Computed values

| Crystal | Space group | experiment | Method | θD^el [K] |
|---|---|---|---|---|
| NiSn₂Zn | P3̄m1 | - | DFT-LDA | 285.9 |
| AlB2-type TaB2 | P6/mmm | Debye temperature 452 K (calorimetric, low temperature, acoustic modes only convention, low-temperature heat capacity) | r2SCAN+rVV10 | 646.1 |
| ordered InP₀.₇₅Sb₀.₂₅ | Amm2 | - | SevenNet-0 (machine-learned potential) | 206.1 |
| AlGa₂Sb₃ | P3m1 | - | DFT (PBEsol) | 263.6 |